crystal; space group; system; theory; DOS near EF (about ±0.4 eV) [states/eV per atom]
Y-Co-Ni-Ga compound Y2CoNi3Ga4; No. 115; neutral Ni vacancy defect (Vac(Ni)) (4-fold site), supercell of 30 atoms; HSE; 0.465
Sc-Rh-Ga-Al compound ScRhGaAl4; No. 123; In-on-Al substitution (In(Al)), 1 in every 16 substituted; vdW-DF3-opt1; 0.297
Pt2S2SeTe; P3m1; neutral H interstitial, 36-atom cell; r2SCAN+D3(BJ); 0.223
AlB2-type MgB2; P6/mmm; -; AM05; 0.220
Sn3Ge5 (tin germanide); No. 215; -; PBEsol+SOC; 0.078
W-Al compound W3Al4; No. 139; -; SCAN; 0.598
Ti3GaC (titanium gallium carbide); No. 166; Al-on-Ga substitution (Al(Ga)), 1 in every 7 substituted; HSE; 0.449
Zr2GaSb3 (zirconium gallium antimonide); No. 115; neutral Sb vacancy defect (Vac(Sb)) (9-fold site), supercell of 24 atoms; GGA-PBEsol; 0.479